Computed values

## AlGa3SeS3 [P3m1]
PBE+D3(BJ) results
electron effective mass m*: 0.51 m_e

## FeOCl-type zirconium nitride iodide, 2D sheet, 2 layers
DFT-LDA results
electron effective mass m*: 0.25 m_e

## Sr2NF (strontium nitride fluoride) [R-3m, #166]
PBE+D3(BJ) results
electron effective mass m*: 0.33 m_e

## TeSe11 [C2, #5]
r2SCAN+D3(BJ) results
electron effective mass m*: 0.22 m_e

## HfSi3O8 [Immm, #71]
LAK results
electron effective mass m*: 0.88 m_e

## ordered GaTe0.5Se0.5 [P-3m1, #164]
PBE+D3(BJ) results
electron effective mass m*: 0.08 m_e

## AgP2BiSe6 [P21, #4]
DFT-LDA results
remark: doubtful
electron effective mass m*: 0.70 m_e

## InAlO3 [Cm, #8]
PBE+D3(BJ) results
electron effective mass m*: 0.26 m_e

## Hf3ZrS8 [P-3m1], sheet, 1 layer
WC results
electron effective mass m*: 0.39 m_e

## Li7AgAuN3 [R3m]
DFT (PBE) results
electron effective mass m*: 0.21 m_e

## LaYV2O8 [I-4m2, #119]
DFT-LDA results
electron effective mass m*: 1.06 m_e

## Zn4Te3Se [P-43m]
PBEsol+D3(BJ) results
electron effective mass m*: 0.09 m_e

## SnGe2N4 [P21/m, #11]
DFT (PBEsol) results
electron effective mass m*: 0.19 m_e

## PbZnO2 [P4mm, #99], 2D sheet, 2 layers
rVV10 results
electron effective mass m*: 0.37 m_e

## CdMg3S3Se [R3m]
DFT (PBEsol) results
electron effective mass m*: 0.21 m_e

## In3Ga3Al4Sb10 [Pm, #6]
PBE+D3 results
remark: doubtful: the gap is so narrow that the bands may be inverted
electron effective mass m*: 0.03 m_e

## HfZrS2Se2 [P2/m], sheet, 1 layer
GLLB-SC results
electron effective mass m*: 0.42 m_e

## Mg2Cd2Zn3HgTe8 [Cm, #8]
DFT (PBE) results
electron effective mass m*: 0.08 m_e

## Ag2AlInO4 [P-31m, #162]
DFT (PBEsol) results
electron effective mass m*: 0.38 m_e

## Zn2SnGeN4 [Pc, #7]
DFT (PBE) results
electron effective mass m*: 0.10 m_e

## Ba2HfSi2O8 [P4bm, #100]
DFT-LDA results
electron effective mass m*: 0.50 m_e

## BiSbSeTe2 [R3m], sheet, 2 layers
RPBE+D3 results
remark: doubtful: differences from other cells or methods may come from unequal k-meshes, smearings or other settings
electron effective mass m*: 0.09 m_e

## ordered Hf0.8Zr0.2Se2 [C2/m, #12]
PBE+D3(BJ) results
remark: doubtful: the gap is so narrow that the bands may be inverted
electron effective mass m*: 0.40 m_e

## PbGeSi4N8 [Pm, #6]
GFN1-xTB (tight binding) results
electron effective mass m*: 1.53 m_e

## ScAl5N6 [P31m]
mBJ results
electron effective mass m*: 1.64 m_e

## Mg2Zn2Sn3GeO12 [R3]
DFT (PBEsol) results
electron effective mass m*: 0.23 m_e

## NaBiSeTe [R3m, #160]
PW91 results
electron effective mass m*: 0.15 m_e

## ordered Sn0.4Si0.6C [P3m1, #156]
DFT (r2SCAN) results
electron effective mass m*: 0.36 m_e

## Mo2S3Se [P2/m], sheet, 2 layers
DFT (r2SCAN) results
remark: doubtful
electron effective mass m*: 0.77 m_e

## Al5GaP2As3Sb [Cm]
DFT (r2SCAN) results
electron effective mass m*: 0.33 m_e

## BeZnGe2As2P2 [C2]
DFT-LDA results
remark: doubtful
electron effective mass m*: 0.43 m_e

## YTaBr3Cl5 [P1, #1]
PBE+D3(BJ) results
remark: doubtful
electron effective mass m*: 2.15 m_e